Computed values

HSE12 gives Hg_Ga in L12 Fe₃Ga in Pm3̄m (doped with 12.5% mercury) (remark: doubtful: the cells may be in different spin or electronic states, so their differences needn't come from the stated change) an average DOS within approximately ±0.4 eV of the Fermi level of 0.356 states/eV per atom, a spin polarization P close to the Fermi level of -33.38 %, a net μ_spin per cell of 70.81 Bohr magnetons and a highest spin magnetic moment among all atomic sites of 3.187 Bohr magnetons.
r²SCAN+SOC predicts that v_N⁰ (site 1 of 3) in Hf₃CN₂ in P4/mmm (48-atom simulation cell) has an average DOS within approximately ±0.4 eV of the Fermi level of 0.251 states/eV per atom.
DFT-LDA predicts that Nb₄B₇C in P6̄m2 has an average DOS within approximately ±0.4 eV of the Fermi level of 0.210 states/eV per atom.
r2SCAN meta-GGA predicts that Si_Al in ZrNbAlC in P3̄m1 (substituted fraction x = 1/8) has an average DOS within approximately ±0.4 eV of the Fermi level of 0.363 states/eV per atom.
r2SCAN meta-GGA gives a neutral B vacancy in ScRh2NiB in P4/mmm (30-atom cell) an average DOS within approximately ±0.4 eV of the Fermi level of 0.599 states/eV per atom.
HSE06+D3(BJ) gives Te substituting for I in ZrIBr2 in Ama2 (1 in 8) (remark: doubtful: the cells may differ in a second way, such as a distortion that only some of them made, so their differences needn't come from the stated change) an average DOS within approximately ±0.4 eV of the Fermi level of 0.092 states/eV per atom.
DFT-LDA predicts that Zr₂GaN in R3̄m has an average DOS within approximately ±0.4 eV of the Fermi level of 0.388 states/eV per atom.
HSE06 hybrid DFT gives Li_Pd in FeCoPd₂P₂ in P4̄m2 (substituted fraction x = 1/8) an average DOS within approximately ±0.4 eV of the Fermi level of 0.287 states/eV per atom.
HSE06 hybrid DFT predicts that Mg_Zn in Ir₃ZnGa₂ in P4/mmm (substituted fraction x = 1/4) has an average DOS within approximately ±0.4 eV of the Fermi level of 0.156 states/eV per atom.
DFT (PBEsol) gives Pt₃Ag₂ in C2/m an average DOS within approximately ±0.4 eV of the Fermi level of 0.830 states/eV per atom.
DFT-LDA predicts that YTiVIr₂ in F222 has an average DOS within approximately ±0.4 eV of the Fermi level of 0.729 states/eV per atom.
TASK predicts that Ga_Co (site 1 of 3) in Ru₂RhCo₃Al₆ in P1 (substituted fraction x = 1/9) (remark: doubtful: the cells may be in different spin or electronic states, so their differences needn't come from the stated change) has an average DOS within approximately ±0.4 eV of the Fermi level of 0.259 states/eV per atom.